Ba₂PrAlSe₅ [Cmc2₁, No. 36], carriers: both / DFT-HSE06 (remark: without spin-orbit coupling) / smallest HSE06-calculated vertical energy difference between the electron band and the next band near the CB edge: 0.16 eV / minimum direct CB1–CB2 splitting near the CBM (HSE06, up to 5 eV): 0.16 eV / smallest eigenvalue of the HSE06 hole effective mass tensor: 0.31 m_0 / largest principal hole effective mass (HSE06): 2.36 m_0 / m*_DOS,h (HSE06): 1.03 m_0 / assured hole DOS mass mdh calculated with the HSE06 hybrid functional: 1.03 m_0
delafossite silver indium oxide / DFT-HSE06 (remark: or more) / smallest HSE06-calculated vertical energy difference between the electron band and the next band near the CB edge: 3 eV
CsSbF₆ (cesium hexafluoroantimonate) [R3̄, No. 148] / DFT-HSE06 (remark: or more) / smallest HSE06-calculated vertical energy difference between the electron band and the next band near the CB edge: 3 eV